ScIn2GaO6 in R-3, R-3 order with 100% unlike pairs
functional: GGA-PBE
formation energy: -2.08 eV/atom

ZrTi2PdSi4 in Pm
functional: rSCAN
remark: doubtful: it includes the strain energy of another functional's geometry
formation energy: -0.61 eV/atom

LiAgIn2S4 in I-4
functional: GGA-PBEsol
formation energy: -0.70 eV/atom

SnSi4C3Ge2 in P3m1
functional: optB86b-vdW
remark: doubtful: it includes the strain energy of another functional's geometry
formation energy: 0.09 eV/atom

NaGaSeTe in P4mm
functional: r²SCAN
remark: doubtful: it includes the strain energy of another functional's geometry
formation energy: -0.38 eV/atom

Mo3SSe2Te3, two-dimensional crystal
functional: MACE-MPA-0 (machine-learned potential)
remark: doubtful: it includes the strain energy of another functional's geometry
formation energy: -0.32 eV/atom

36R-zinc(II) sulfide in R3m
functional: GGA-PBEsol
formation energy: -0.82 eV/atom
measured: ZnS (phase not stated): formation enthalpy = -205.98 kJ/mol (298.15 K)

Pt4AuCuSn2 in Amm2
functional: GGA-PBE
remark: doubtful: it includes the strain energy of another functional's geometry
formation energy: -0.22 eV/atom

AgAuTe in Cmcm
functional: optB88-vdW
remark: doubtful: it relaxed to a cell whose proportions differ from the given one's by over 8%
formation energy: 0.19 eV/atom

Ti3Mo3SiGe2 in P-62m
functional: GGA-PBE
formation energy: -0.51 eV/atom

LiOH in Cmcm
functional: PBE+D3
formation energy: -1.53 eV/atom
measured: LiOH (tetragonal, P4/nmm): formation enthalpy = -487.2 kJ/mol (298 K)

WMoSe2Te2 in P-6m2
functional: LDA
formation energy: -0.40 eV/atom

GeBiSbSe4, two-dimensional crystal
functional: r²SCAN
formation energy: -0.26 eV/atom

Co2RuNi in P-6m2
functional: GGA-PBE
remark: not the ground state
formation energy: 0.13 eV/atom

RhNi2 in P-3m1
functional: r2SCAN+rVV10
remark: doubtful: it includes the strain energy of another functional's geometry
formation energy: 0.05 eV/atom

CrFeCoCd in F-43m
functional: r²SCAN
remark: doubtful: it includes the strain energy of another functional's geometry
formation energy: 0.39 eV/atom